Calculated properties

At the PBEsol on rescaled r2SCAN geometries level, cleavage on the (210) plane of cubic Cu (Fm-3m) (cut between atomic planes 0.80 Å apart) (remark: not checked against measurements) shows a Griffith work of fracture after relaxation in a 1×1 in-plane cell (both fracture surfaces together) of 4.00 J/m^2, an unrelaxed cleavage energy (total for both faces) of 4.13 J/m^2 and a critical stress σc for rigid cleavage, estimated at the r²SCAN peak-stress opening of 24.2 GPa.